DFT results

cubic Pb3 Y1 (space group Pm-3m) was studied in mBEEF (remark: doubtful), where its DOS within ~0.2 eV of EF equals 0.501 states/eV per atom and its mean magnitude of the group velocity on the Fermi surface equals 6.465 10⁵ m/s.